Compound & Space group & Case & Theory & Result \\
\hline
Co$_{5}$FeS$_{8}$ & F$\bar{4}$3m & at a temperature of 300 K & r²SCAN & frequency below which heat is carried (50%) 73 cm-1; frequency below which heat is carried (90%) 181 cm-1 \\
Sc$_{3}$GaO$_{6}$ & R$\bar{3}$ & at a temperature of 600 K & r²SCAN & cubic forces at classical thermal displacements percent of harmonic 19; four phonon percent of heat carrying phonons scattering 5; tunnelling percent of conductivity 18 \\
LuCuO$_{2}$ & P6$_{3}$/mmc & - & r²SCAN & strongest infrared line 319 cm-1; strongest infrared line's intensity 1249 km/mol; total infrared intensity 2056 km/mol; highest polar longitudinal frequency 723 cm-1 \\
tychite (Na$_{6}$Mg$_{2}$(CO$_{3}$)$_{4}$(SO$_{4}$)) & - & at a temperature of 300 K & r²SCAN & median free path (heat carriers) 17 nm; median speed (heat carriers) 3.2 km/s; median lifetime (heat carriers) 3.5 ps \\